Relaxed structures from a DFT study of amorphous Ru54Al36N10; melt-quenched

They can include metastable forms, forms that only their symmetry keeps from distorting, and reference structures, such as a clean host or a free molecule. Many lattices were held, and may come from another functional. Learned potentials proposed many of the starting structures, and made any amorphous part.

A cell of the glass (50 Al, 14 N and 76 Ru atoms), relaxed in PBEsol with its volume free:
140
Lattice="12.3364 0 0 0 12.3364 0 0 0 12.3364" pbc="T T T"
Al 1.29 8.989 0.06
Al 5.631 3.483 0.198
Ru 3.363 4.546 0.46
Ru 1.3 1.126 0.647
Ru 11.262 9.492 0.597
Ru 4.687 11.457 0.726
Al 0.951 5.349 0.929
Ru 8.209 6.55 0.891
Ru 3.857 1.779 1.012
N 5.66 0.735 1.134
Ru 5.368 6.164 1.142
Ru 4.965 8.809 1.063
N 9.134 4.754 1.158
Ru 2.816 7.263 1.233
Ru 7.837 9.428 1.325
Ru 7.373 12.129 1.288
Al 10.813 0.84 1.796
Al 12.049 3.208 1.921
Ru 10.834 5.558 1.852
Ru 0.415 11.169 1.996
Al 7.152 4.668 2.094
Al 0.143 7.676 2.058
Al 9.883 8.063 2.114
Ru 9.45 3.105 2.208
Ru 2.661 9.669 2.202
Ru 2.204 3.268 2.33
Al 9.844 10.698 2.329
Ru 2.724 12.161 2.408
Al 7.107 2.104 2.585
Ru 5.016 3.442 2.686
Al 6.74 7.761 2.689
Al 3.319 5.575 2.862
Ru 5.184 0.569 3.036
Al 4.903 10.39 3.026
Ru 0.766 1.156 3.157
Ru 8.865 0.483 3.358
Ru 0.863 5.467 3.523
Al 8.796 6.159 3.507
Ru 4.414 7.773 3.537
Ru 7.432 10.791 3.478
Ru 11.569 9.407 3.719
Ru 1.791 7.978 3.785
N 8.832 2.38 4.013
Ru 3.099 1.614 4.123
Ru 11.398 11.965 4.099
Al 10.7 4.498 4.2
Ru 8.836 8.785 4.219
Ru 11.168 6.989 4.255
Ru 1.472 10.671 4.329
Al 5.431 5.338 4.358
Ru 10.742 2.065 4.5
Ru 7.7 4.013 4.484
Al 0.855 3.228 4.631
Ru 3.261 4.065 4.798
Ru 6.064 9.415 4.98
Al 5.485 2.176 5.085
Ru 7.026 6.999 5.071
Al 9.199 11.173 5.312
Ru 3.508 9.306 5.359
Al 2.651 6.397 5.549
Al 3.536 11.968 5.637
Ru 0.946 0.791 5.714
Ru 8.362 1.631 5.752
Al 0.593 8.18 5.877
Al 9.52 6.576 5.992
N 4.922 10.703 6.146
Ru 12.137 5.199 6.189
Al 11.884 10.941 6.244
N 6.561 1.072 6.266
Ru 10.58 8.816 6.253
Ru 9.727 3.625 6.619
Al 7.972 8.899 6.627
Ru 3.304 2 6.723
Al 7.2 5.197 6.709
Al 5.25 7.313 6.726
Ru 10.53 0.741 6.785
Al 6.517 11.617 6.781
Al 12.013 2.743 6.94
Al 1.951 4.144 6.933
Al 4.601 4.115 6.901
N 8.17 10.775 6.856
Ru 1.803 10.606 7.123
N 9.091 5.356 7.331
Ru 6.679 2.768 7.41
Ru 2.872 8.16 7.453
Ru 1.058 6.388 7.949
Al 4.344 10.27 7.985
Al 9.594 11.13 8.012
Al 0.179 0.406 8.129
N 10.724 9.519 8.157
Ru 0.317 8.914 8.304
N 7.952 8.413 8.406
Ru 2.752 0.137 8.468
Al 8.698 1.698 8.485
Ru 10.693 5.506 8.516
N 6.069 11.195 8.581
Al 4.898 1.78 8.842
Ru 5.784 4.976 8.823
Al 3.362 5.752 8.778
Al 9.734 7.928 8.771
Ru 8.414 4.328 8.926
Ru 2.472 2.647 9.083
Ru 0.56 4.024 9.062
Ru 4.705 7.883 9.125
Al 7.158 6.928 9.228
Al 6.676 9.481 9.318
Al 10.841 2.812 9.573
Al 1.048 10.86 9.797
Ru 10.364 0.382 9.919
Al 2.287 8.363 9.932
Ru 7.48 11.973 9.885
Al 12.115 7.054 9.968
N 9.258 11.062 9.98
Ru 4.826 11.777 10.097
Ru 6.725 2.917 10.191
Ru 10.857 9.848 10.21
N 9.881 4.518 10.265
Ru 0.714 1.215 10.367
Ru 4.051 3.876 10.464
Ru 9.103 6.281 10.732
Ru 1.847 5.544 10.763
Ru 3.28 1.192 10.987
N 2.202 9.965 11.025
Ru 4.359 9.552 11.054
Ru 11.54 4.9 11.258
Ru 6.673 5.302 11.291
Ru 4.126 6.717 11.373
Ru 6.017 1.1 11.572
N 2.194 7.331 11.592
Ru 6.546 7.908 11.555
Al 8.991 8.69 11.573
Ru 1.217 3.29 11.66
Ru 8.93 3.826 11.85
Al 6.678 10.498 11.771
Al 8.657 1.342 11.898
Ru 9.276 11.22 11.935
Al 11.777 11.857 11.93
Ru 11.186 2.114 12.03
Al 2.434 11.418 12.191
Al 10.975 7.11 12.275

A cell of the glass (50 Al, 14 N and 76 Ru atoms), relaxed in PBEsol with its volume free:
140
Lattice="12.322 0 0 0 12.322 0 0 0 12.322" pbc="T T T"
Al 1.183 7.796 0.174
Ru 4.787 9.428 0.163
Ru 9.832 5.737 0.251
Al 5.937 12.098 0.413
N 4.94 2.876 0.514
Al 0.079 1.319 0.707
Al 1.675 3.71 0.705
N 7.733 8.354 0.663
Ru 3.336 1.894 0.889
Al 11.075 3.77 1.008
Ru 12.092 9.533 1.135
Ru 8.258 11.581 1.123
N 10.464 1.982 1.278
Ru 4.271 4.552 1.392
Al 3.411 7.291 1.423
Ru 2.587 9.885 1.513
Al 8.654 1.672 1.628
Al 7.227 4.152 1.622
Ru 9.414 9.08 1.562
Ru 8.037 6.687 1.713
Al 11.362 7.164 1.745
Ru 5.915 1.93 1.925
Al 6.781 9.522 1.86
Ru 1.315 5.809 2.051
Al 3.965 0.179 2.549
N 0.267 0.625 2.513
Al 5.674 6.406 2.485
Al 10.247 11.308 2.645
N 4 10.562 2.799
Al 0.862 11.14 2.824
Ru 9.972 5.212 2.878
Ru 4.657 8.725 2.901
Al 11.233 1.976 3.016
Ru 1.325 8.122 3.006
Al 6.974 0.022 3.174
Al 2.72 3.737 3.182
Ru 1.849 1.495 3.416
Ru 0.091 4.146 3.408
Ru 5.357 3.934 3.619
Ru 3.484 6.163 3.745
Ru 9.316 7.579 3.743
Ru 11.282 9.217 3.671
Ru 7.768 2.512 3.823
Ru 7.52 5.325 3.875
Ru 8.298 10.062 3.907
N 9.052 4.052 4.158
Ru 11.677 6.656 4.231
Ru 6.805 7.942 4.243
Ru 2.706 9.876 4.197
Ru 5.377 10.854 4.284
Ru 11.693 0.055 4.496
Ru 4.914 1.637 4.56
Al 9.269 0.717 4.755
Al 1.501 5.552 4.917
Al 2.611 12.201 4.964
Ru 10.354 2.902 5.151
Ru 5.383 6.082 5.221
Al 0.712 2.629 5.359
Ru 9.638 5.521 5.444
Al 0.471 10.318 5.526
Al 10.155 10.475 5.535
Al 3.919 3.942 5.627
Ru 1.667 8.008 5.588
Al 4.454 8.547 5.566
N 8.373 11.406 5.569
Ru 6.908 0.59 5.707
Al 6.907 3.642 5.855
Ru 8.727 8.321 6.088
Ru 6.892 10.191 6.237
Ru 12.026 4.763 6.321
Ru 11.366 8.248 6.284
Ru 2.875 1.858 6.42
Al 7.477 6.292 6.391
Al 4.724 11.962 6.44
Ru 3.241 6.254 6.673
Al 11.215 1.19 6.763
Ru 2.768 10.308 6.823
Al 5.297 2.123 7.265
Al 1.341 12.291 7.401
Ru 8.204 2.033 7.494
Al 1.938 4.147 7.451
N 7.126 8.689 7.503
Ru 11.332 11.201 7.533
Ru 5.356 4.76 7.567
Al 10.127 6.295 7.64
Al 0.732 6.697 7.644
Ru 5.504 7.429 7.648
Al 8.767 11.839 7.567
Al 10.411 3.5 7.802
Ru 8.064 4.582 7.999
Ru 0.753 9.171 7.954
Ru 4.898 10.032 8.088
Al 9.912 9.224 8.181
Al 3.085 8.144 8.301
Ru 6.319 0.105 8.352
Ru 3.583 0.451 8.588
Ru 0.824 2.115 8.607
Ru 8.037 7.384 8.744
Ru 3.663 3.081 8.939
Ru 7.474 10.053 8.931
Ru 10.278 1.116 9.019
Ru 11.993 4.991 9.148
Ru 6.526 3.089 9.347
Ru 3.938 5.975 9.377
Ru 11.187 7.537 9.413
Al 2.765 10.677 9.56
Ru 6.411 5.671 9.663
Ru 9.875 11.055 9.86
Al 12.269 12.3 9.935
Ru 8.887 2.908 10.009
Ru 9.386 5.42 10.042
Ru 1.398 7.189 10.041
Al 1.888 4.419 10.071
Ru 5.759 8.26 10.175
Ru 5.296 10.973 10.327
Al 7.814 0.144 10.372
N 1.124 10.886 10.358
Al 5.098 1.255 10.464
Al 2.314 1.527 10.541
Al 11.637 2.838 10.502
Al 0.072 9.372 10.539
N 11.06 6.046 10.765
Al 3.433 8.039 11.035
Ru 4.785 3.828 11.186
N 6.336 9.716 11.342
Ru 7.829 7.124 11.39
Ru 8.28 9.824 11.446
Ru 7.536 4.494 11.487
Al 10.261 8.18 11.611
Ru 9.84 0.981 11.701
N 11.737 0.077 11.808
Ru 7.172 2.01 11.88
Ru 0.262 5.553 11.853
Ru 2.885 5.726 11.91
Al 5.496 6.269 11.999
Ru 3.589 11.8 12.072
N 0.122 3.056 12.206
Al 1.072 11.301 12.22
N 1.923 0.787 12.261
Ru 10.453 10.892 12.294

A cell of the glass (50 Al, 14 N and 76 Ru atoms), relaxed in PBEsol with its volume free:
140
Lattice="12.286 0 0 0 12.286 0 0 0 12.286" pbc="T T T"
Al 9.876 8.184 0.164
N 11.294 9.617 0.325
Al 4.067 0.971 0.498
Ru 7.574 8.755 0.466
Al 6.639 0.546 0.577
Ru 7.388 2.878 0.627
Ru 5.508 10.514 0.596
Ru 1.361 0.581 0.674
Al 11.139 5.947 0.651
Ru 3.587 6.122 0.722
Al 3.425 8.752 0.745
Ru 0.906 9.881 0.803
Ru 11.81 3.517 0.88
Ru 8.416 6.091 0.892
Al 9.175 0.279 0.992
Al 2.035 3.074 0.957
Ru 5.851 5.073 1.363
Ru 1.224 5.447 1.629
Ru 9.689 2.653 1.702
Al 11.638 11.927 1.693
Ru 9.931 10.123 1.793
Ru 3.183 11.215 1.83
Al 0.672 7.829 2.166
Ru 6.331 7.31 2.324
Al 5.357 2.681 2.366
N 11.641 6.364 2.421
Ru 7.532 10.929 2.36
Ru 5.266 0.092 2.671
Ru 2.843 1.44 2.729
Al 7.705 4.201 2.706
Ru 3.57 4.464 2.678
Al 10.336 4.934 2.751
Al 8.563 8.312 2.837
Ru 5.146 9.444 2.94
Ru 7.544 1.466 3.095
Al 12.175 1.918 3.156
Ru 1.21 11.692 3.201
Ru 10.035 0.658 3.337
Al 3.904 7.024 3.259
Ru 2.432 9.246 3.257
Ru 11.887 9.704 3.38
N 6.849 12.091 3.816
Al 1.382 6.022 4.065
Ru 8.501 6.101 4.09
Al 11.069 7.272 4.109
Al 1.925 3.348 4.214
Ru 5.692 5.18 4.153
Al 3.548 11.542 4.241
Ru 9.303 3.266 4.312
Ru 9.659 10.296 4.354
Ru 4.3 2.63 4.721
Al 6.32 7.648 4.683
Al 7.021 10.329 4.831
N 0.288 2.666 4.922
Al 11.926 11.79 5.045
Al 6.815 3.092 5.053
N 12.081 5.9 5.137
N 9.931 12.09 5.067
Ru 3.359 5.2 5.301
Ru 5.781 0.308 5.43
Ru 1.91 1.082 5.425
Al 11.421 4.143 5.424
Ru 1.428 10.007 5.44
Al 8.52 1.109 5.541
Ru 2.777 7.779 5.534
Ru 8.761 8.26 5.477
Ru 4.608 9.503 5.534
N 9.498 4.855 5.558
N 3.946 0.964 5.99
Ru 11.324 9.055 6.063
N 0.92 8.232 6.176
Al 7.368 5.78 6.355
Al 10.138 6.433 6.492
Ru 4.937 6.82 6.573
Ru 3.213 11.447 6.619
Ru 5.309 4.226 6.77
Al 0.689 6.359 6.809
Al 12.05 1.883 6.87
Al 2.949 3.193 6.864
Ru 6.72 8.91 6.879
Ru 10.401 11.833 6.952
N 2.041 5.018 7.097
N 11.153 3.58 7.249
Ru 8.993 3.721 7.214
Ru 7.544 11.559 7.154
Ru 6.822 1.978 7.35
Ru 0.719 11.684 7.402
Al 9.227 9.703 7.527
Ru 4.577 0.968 7.881
Ru 1.048 9.186 7.905
Ru 3.566 8.746 7.971
Al 5.24 10.791 7.961
Al 9.169 1.308 8.064
Ru 8.363 7.442 8.21
Ru 1.81 1.488 8.294
Al 3.265 5.961 8.328
N 5.952 3.394 8.46
Ru 11.262 5.319 8.451
Ru 11.049 7.911 8.485
Al 1.218 4.09 8.614
Ru 6.553 5.326 8.77
Al 5.602 7.599 8.989
Al 11.482 10.441 9.036
Ru 2.886 11.248 9.079
Al 10.773 3.032 9.2
Ru 4.113 3.443 9.235
Al 7.057 0.296 9.304
Ru 11.36 0.702 9.299
Ru 8.94 5.182 9.442
Ru 7.016 9.701 9.434
Ru 9.245 11.438 9.416
Ru 0.884 6.85 9.535
Ru 7.945 2.948 9.602
Ru 9.422 9.033 10.085
Al 3.304 1.172 10.235
Al 1.942 9.294 10.334
Al 4.603 9.595 10.408
Ru 3.49 7.392 10.547
Al 0.935 12.039 10.536
Al 4.838 5.406 10.63
Ru 7.712 7.149 10.593
Ru 1.02 2.455 10.679
Ru 10.55 6.553 10.7
Ru 5.243 12.031 10.703
Al 5.912 2.164 10.771
Ru 9.064 1.282 10.872
Al 12.222 4.727 10.888
Ru 11.917 8.81 10.9
N 2.967 2.992 10.952
Ru 2.388 4.844 10.961
Ru 7.068 4.766 11.317
N 6.551 9.709 11.4
Ru 7.907 11.109 11.613
Ru 10.796 11.244 11.585
Al 9.514 4.027 11.741
Ru 2.986 11.138 11.728
Al 11.362 1.455 11.836
Al 1.336 7.116 11.977
Al 5.698 7.256 12.142
Ru 4.457 3.488 12.229

A cell of the glass (50 Al, 14 N and 76 Ru atoms), relaxed in PBEsol with its volume free:
140
Lattice="12.2918 0 0 0 12.2918 0 0 0 12.2918" pbc="T T T"
Al 9.889 8.208 0.154
N 11.35 9.594 0.286
Al 4.077 0.97 0.449
Ru 7.541 8.693 0.425
Al 6.647 0.535 0.514
Ru 7.403 2.851 0.623
Ru 5.542 10.49 0.574
Ru 1.375 0.525 0.665
Al 11.246 5.999 0.725
Ru 3.608 6.085 0.678
Al 3.491 8.706 0.748
Ru 0.957 9.833 0.76
Al 2.038 3.054 0.907
Ru 11.822 3.533 0.925
Al 9.176 0.22 1.034
Ru 8.432 6.109 0.95
Ru 5.879 5.026 1.354
Ru 9.662 2.63 1.738
Ru 1.29 5.44 1.71
Al 11.652 11.933 1.731
Ru 10.012 10.091 1.791
Ru 3.194 11.236 1.817
Al 0.807 7.844 2.211
Al 5.368 2.623 2.334
Ru 6.253 7.292 2.279
Ru 7.556 10.899 2.376
N 11.702 6.356 2.531
Ru 5.294 0.049 2.627
Ru 3.625 4.424 2.621
Ru 2.884 1.442 2.695
Al 7.682 4.154 2.734
Al 10.293 4.951 2.748
Al 8.48 8.359 2.813
Ru 5.156 9.424 2.865
Ru 7.508 1.454 3.169
Al 12.015 1.993 3.16
Al 3.785 6.998 3.229
Ru 1.252 11.73 3.204
Ru 2.527 9.332 3.323
Ru 9.958 0.638 3.36
Ru 11.983 9.742 3.383
N 6.836 12.046 3.818
Ru 8.439 6.134 4.047
Al 1.88 3.374 4.079
Ru 5.658 5.206 4.135
Al 1.203 6.015 4.141
Al 11.024 7.392 4.077
Ru 9.687 10.241 4.315
Al 3.584 11.705 4.272
Ru 9.27 3.288 4.364
Al 6.278 7.735 4.639
Ru 4.274 2.698 4.73
N 0.241 2.813 4.816
Al 6.947 10.391 4.944
N 9.91 12.035 5.046
Al 6.794 3.115 5.112
Al 11.888 11.689 5.057
Ru 3.283 5.187 5.235
Ru 1.522 1.02 5.266
N 11.936 5.982 5.258
Ru 5.893 0.496 5.448
Ru 8.79 8.255 5.448
Ru 4.397 9.573 5.441
Al 11.366 4.163 5.455
Ru 1.634 10.072 5.549
Al 8.562 1.152 5.631
N 9.393 4.89 5.611
Ru 2.686 7.736 5.552
N 4.238 1.26 6.142
Ru 11.361 9.156 6.115
Al 7.372 5.84 6.317
N 0.908 8.339 6.25
Al 10.233 6.452 6.422
Ru 4.87 6.863 6.453
Ru 3.139 11.939 6.61
Ru 5.228 4.32 6.748
Al 2.884 3.107 6.781
Al 11.944 1.838 6.918
Al 0.712 6.396 6.863
Ru 6.699 8.849 6.879
N 1.978 4.95 7.037
Ru 10.335 11.891 6.957
N 11.176 3.595 7.283
Ru 9.014 3.829 7.348
Ru 7.443 11.712 7.253
Ru 0.698 11.665 7.395
Ru 6.823 2.191 7.519
Al 9.117 9.776 7.473
Al 5.147 10.666 7.798
Ru 4.8 0.866 8.04
Ru 3.529 8.639 7.978
Ru 1.024 9.176 8.033
Al 9.174 1.368 8.137
Ru 1.761 1.431 8.248
Al 3.251 5.887 8.222
Ru 8.464 7.441 8.183
N 5.734 3.588 8.453
Ru 11.303 5.336 8.481
Ru 11.067 7.905 8.491
Al 1.216 4.042 8.591
Ru 6.817 5.245 8.737
Al 5.677 7.498 8.909
Al 11.406 10.454 8.955
Ru 2.879 11.121 9.005
Ru 3.914 3.29 9.188
Ru 11.387 0.684 9.316
Al 10.849 3.034 9.266
Al 7.115 0.345 9.43
Ru 7.03 9.69 9.392
Ru 9.236 11.441 9.437
Ru 0.937 6.853 9.535
Ru 9.091 5.192 9.585
Ru 8.082 2.955 9.803
Ru 9.456 9.039 10.055
Al 3.217 1.046 10.21
Al 4.907 5.252 10.421
Al 2.055 9.217 10.387
Al 4.653 9.53 10.371
Ru 3.569 7.273 10.454
Al 0.924 11.897 10.541
Ru 7.775 7.145 10.552
Al 5.858 2.196 10.653
Ru 1.027 2.421 10.689
Ru 5.228 12.008 10.688
Ru 10.693 6.607 10.775
Ru 11.986 8.873 10.824
Al 12.274 4.716 10.919
Ru 2.426 4.818 10.943
Ru 9.127 1.212 10.976
N 2.953 2.924 11
Ru 7.11 4.778 11.354
N 6.554 9.677 11.361
Ru 7.914 11.067 11.632
Ru 10.814 11.237 11.601
Ru 3.035 11.089 11.729
Al 11.41 1.441 11.894
Al 9.587 4.072 11.871
Al 1.373 7.094 11.991
Al 5.731 7.107 12.039
Ru 4.5 3.488 12.193
